DFT results

- GaAs, Sn_Ga–O_As center, in its lowest form at each charge: HSE06 (remark: the pair may not be bound) transition level above the valence band top at a hydrostatic volume change of -1.5% (+2/0) 0.182 eV, transition level above the valence band top at a hydrostatic volume change of +1.5% (+2/0) 0.259 eV, transition level above the valence band top at -2% biaxial strain in the (001) plane in the most favourable orientation (+2/0) 0.069 eV, transition level above the valence band top at +2% biaxial strain in the (001) plane in the most favourable orientation (+2/0) 0.139 eV, transition level above the valence band top at -1% strain under uniaxial stress along [110] in the most favourable orientation (+2/0) 0.141 eV, transition level above the valence band top at +1% strain under uniaxial stress along [110] in the most favourable orientation (+2/0) 0.194 eV
- 4H-SiC, Sc_Si–Ga_Si center, in its lowest form at each charge: HSE06 (remark: the spin is unsure; not checked against measurements) transition level above the valence band top at a hydrostatic volume change of -1.5% (0/-1) 0.373 eV, transition level above the valence band top at a hydrostatic volume change of +1.5% (0/-1) 0.349 eV, transition level above the valence band top at -2% biaxial strain in the (001) plane (0/-1) 0.321 eV, transition level above the valence band top at +2% biaxial strain in the (001) plane (0/-1) 0.243 eV, transition level above the valence band top at -1% strain under uniaxial stress along [100] in the most favourable orientation (0/-1) 0.301 eV, transition level above the valence band top at +1% strain under uniaxial stress along [100] in the most favourable orientation (0/-1) 0.317 eV